Simulation summary

PBEsol on HSE06 bands + SOC predicts that SnSi2Ge3 (#119) has a basal-plane μp at 300 K of 4355 cm²/Vs, a μh (∥ c, 300 K) of 3548 cm²/Vs, a μp (∥ stress, 300 K) of 3548 cm²/Vs and an average hole mobility perpendicular to the stress at 300 K of 4355 cm²/Vs.